Simulation summary

InGaZnO$_{4}$ with an amorphous structure, metal with the most spin at interstitial H (charge 0; with a neutral H atom or a hole on O) | LAK on r²SCAN geometries (remark: a learned potential made the glass; the isotropic part lacks core polarization; such forms are almost never the stable ones; some sites aren't minima in HSE06; most sites ionize in HSE06) | isotropic ⁶⁷Zn hyperfine coupling (mean over 17 sites where that is Zn): -40.0 MHz | isotropic ⁶⁷Zn hyperfine coupling (lowest of 17 sites where that is Zn): -74.0 MHz | isotropic ⁶⁷Zn hyperfine coupling (highest of 17 sites where that is Zn): 6.0 MHz | scatter (1σ) of the isotropic ⁶⁷Zn hyperfine coupling (over 17 sites where that is Zn): 25 MHz
a-In–Ga–Zn–O with cation ratio In:Ga:Zn = 1:3:6, Zn atom (neighbours O at 1.85, 1.86 and 1.98 Å; nearest metal Zn at 2.73 Å; 2.29 Å from the defect) at an O vacancy (charge +1; the missing O was bonded to 1 Ga and 2 Zn; nearest metals Zn at 1.7 Å, Ga at 1.7 Å, Zn at 2.3 Å, Zn at 2.6 Å and Ga at 3.3 Å) | LAK on r²SCAN geometries (remark: not checked against measurements; a learned potential made the glass; the isotropic part lacks core polarization; this form is never the stable one in HSE06) | zinc-67 isotropic hyperfine constant: -7.9 MHz | principal ⁶⁷Zn HFCC (smallest in magnitude): -7.0 MHz | intermediate-magnitude principal value of the ⁶⁷Zn hyperfine tensor: -7.5 MHz | principal ⁶⁷Zn hyperfine coupling constant of largest magnitude: -9.3 MHz